rhombohedral Mg2P2Se6 (R-3) | derived from a calculation of effective masses (r²SCAN on HSE06+D3's structure, without spin-orbit coupling) | mean hole mass within the layers in r2SCAN 0.65 mₑ
monoclinic ordered Hg0.5Cd0.5I2 (C2/m) | derived from a calculation of effective masses (r²SCAN on HSE06+D3's structure, without spin-orbit coupling) | mean hole mass within the layers in r2SCAN 1.19 mₑ